Calculated properties

Sr2ThLi2Se5 (C2/m) | DFT-r2SCAN | formation energy: -2.0 eV/atom
MgTa2Sn (P4/mmm) | DFT-r2SCAN | density: 11.13 g/cm³ | mean distance to the nearest neighbour: 2.881 Å | lattice constant a: 4.074 Å | lattice constant c: 4.537 Å | mean distance from the Ta site to its 12 nearest neighbours: 2.993 Å
TiPtS2Se2 (P3m1), -2% uniaxial strain along [1-100] | HSE06+D3(BJ) | theoretical band gap: 0.2 eV
ZnCd3S2Te2 (Fmm2) | DFT-PBEsol | transverse speed of sound in a polycrystal: 1.795 km/s | elastic Debye temperature: 198.8 K
Ti2Nb2SeS (Imma), +2.25% shear strain between [010] and [001] | HSE06+D3(BJ) | density of states within about 0.4 eV of the Fermi level: 0.430 states/eV per atom | energy relative to the unstrained cell: 1.476 meV/atom | shear stress: 1.311 GPa
Ga3AlPBi2As (Pmm2) | DFT-HSE06 (remark: doubtful: it includes the strain energy of another functional's geometry) | energy of mixing from Ga3AlPAs3 and Ga3AlPBi3 in the Pmm2 structure: 54.79 meV/atom
HfNH (F-43m) | DFT-PBEsol | bulk modulus: 219 GPa
ZrPtGe2 (P4/nmm) | MACE-MPA-0 (machine-learned potential) | elastic constant C44: 81.90 GPa | Poisson's ratio (Hill average): 0.271 | longitudinal speed of sound in a polycrystal: 4.824 km/s | transverse speed of sound in a polycrystal: 2.704 km/s | elastic Debye temperature: 344.2 K
Ga2AlAs3 (Cmc2_1) | DFT-HSE06 | theoretical band gap: 1.8 eV
pilsenite (Bi4Te3) | DFT-PBEsol | lattice constant a: 4.441 Å | lattice constant c: 41.46 Å | density: 8.574 g/cm³ | mean distance to the nearest neighbour: 3.094 Å; vs lab value: a = 4.446, c = 41.94 Å (pilsenite, X-ray diffraction), density 8.45 g/cm³ (pilsenite)
TaNbNi (Ima2) | DFT-r2SCAN | density of states within about 0.2 eV of the Fermi level: 0.994 states/eV per atom | Drude plasma energy (mean over directions): 3.796 eV | resistivity times mean free path, ρλ (mean over directions): 10.64 10⁻¹⁶ Ω m²
TiNb2Ta2N5 (P3m1), on the lattice of TiNb2Mo2N5 | vdW-DF3-opt2 | density of states within about 0.2 eV of the Fermi level: 0.280 states/eV per atom
TaPtAl (F-43m) | HSE12 | volume: 18 Å³/atom
A15 V3Pd | DFT (LDA) | density of states within about 0.2 eV of the Fermi level: 1.598 states/eV per atom
In4NAs2Bi (R3m), on the lattice of In4NAs2Sb | r²SCAN+rVV10 | density of states within about 0.2 eV of the Fermi level: 0.134 states/eV per atom
InSbGeTe4 (R3m) | TASK | hole mass (harmonic mean over directions): 0.800 m_e
delta-AuSn (P6_3/mmc), +1% uniaxial strain along [11-20] | DFT-HSE06 | lowest optical phonon at the zone centre (negative if imaginary): 49.05 cm⁻¹
SnSi2Ge2O9 (C2) | DFT-r2SCAN | mean distance from Ge to its 4 nearest neighbours: 1.810 Å | mean distance from Si to its 4 nearest neighbours: 1.633 Å
Ca2Al3GaTe8 (Pm) | DFT-r2SCAN | static dielectric constant: 14
Cd2SnGeP4 (I-4), +3.6% biaxial strain in the (100) plane | OFR2 | energy relative to the unstrained cell: 16.68 meV/atom | mean in-plane stress, positive in tension: 3.001 GPa
CaMgSi2Al (I-4m2) | MS1 | density of states within about 0.2 eV of the Fermi level: 0.363 states/eV per atom
KInO2 (P6_3/mmc) | DFT-PBEsol | elastic constant C33: 164.8 GPa | elastic constant C44: 37.36 GPa | Poisson's ratio (Hill average): 0.279 | longitudinal speed of sound in a polycrystal: 5.482 km/s | transverse speed of sound in a polycrystal: 3.038 km/s | elastic Debye temperature: 414.4 K
AsSeCl (R3m) | r²SCAN+D3(BJ) (remark: without LO-TO splitting) | highest zone-center phonon frequency: 284 cm-1
KAlO2 (potassium aluminate) (Pna2_1) | DFT-r2SCAN | lowest optical phonon at the zone centre (negative if imaginary): 65.18 cm⁻¹
15R-zinc sulfide (R3m), -4.5% uniaxial strain along [1-100], other dimensions held | Stillinger-Weber (force field) | energy relative to the unstrained cell: 20.87 meV/atom | uniaxial stress, positive in tension: -9.334 GPa
MgSiO3 (magnesium metasilicate) (P2_1/m) | rVV10 | lowest optical phonon at the zone centre (negative if imaginary): 104.8 cm⁻¹
Lu2InGaN4 (Amm2) | DFT-PBEsol | static dielectric constant: 12
Ta3Rh5 (Cmmm) | DFT-r2SCAN | longest distance from Rh to its first shell of neighbours: 2.885 Å
CuZn3Te4 (P-43m) | DFT-PBEsol | density: 5.953 g/cm³ | mean distance to the nearest neighbour: 2.562 Å | lattice constant a: 5.989 Å | mean distance from the Cu site to its 4 nearest neighbours: 2.531 Å
Ga2SeS (R3m), +1% uniaxial strain along [1-100], other dimensions held | r²SCAN+D3(BJ) | mean distance to the nearest neighbour: 2.394 Å | shortest distance from Ga to its first shell of neighbours: 2.357 Å | longest distance from Ga to its first shell of neighbours: 2.440 Å
Mg3Hf2TiIr3Ga3 (Imm2) | MACE-MPA-0+D3(BJ) (machine-learned potential) | bulk modulus: 182 GPa
Cu2AgZn (Pm) | DFT (LDA) (remark: doubtful) | mean Fermi velocity: 10.12 10⁵ m/s